DFT results

silicon nitride, Si PKA, β-Si3N4 structure, bonded to 4 N, 182-atom cell at 0 K, kicked along [-0.11 -0.13 0.24 1], 23° from pointing at a bonded neighbour, on a line that passes 0.7 Å from the N atom 1.6 Å ahead
functional: r2SCAN molecular dynamics
remark: not checked against measurements
energy stored in the relaxed damage (after a recoil of 56.3 eV): 10.37 eV
energy stored in the relaxed damage (after a recoil of 61.6 eV): 10.20 eV

alumina, O PKA, corundum structure, bonded to 4 Al, 190-atom cell at 0 K, kicked along [-0.77 -0.23 1 0.05], 53° from pointing at a bonded neighbour, on a line that passes 0.6 Å from the O atom 2.5 Å ahead, one trajectory after a recoil of 24.8 eV
functional: RPBE on r2SCAN geometries
remark: not checked against measurements
energy stored in the relaxed damage: 10.91 eV

aluminum nitride [P6₃mc, #186], N PKA, wurtzite structure, bonded to 4 Al, 192-atom cell at 0 K, kicked about 3° off [0001], 69° from pointing at a bonded neighbour, on a line that passes 0.2 Å from the Al atom 3.1 Å ahead, one trajectory after a recoil of 74 eV
functional: RPBE on r2SCAN geometries
remark: not checked against measurements
energy stored in the relaxed damage: 9.16 eV